Calculated properties

r2SCAN+rVV10 run on Na2BaSi4 (space group Ima2, orthorhombic), (010) surface plane finished: semilocal EA = 1.66 eV, E_vac − E_VBM (semilocal DFT) = 2.89 eV
r2SCAN run on BaSrZnWO6 (space group F-43m, cubic) finished: density ρ = 7.28 g/cm3, energy above the lowest-energy combination of other phases = 13 meV per atom, atomization energy per atom = 5.71 eV/atom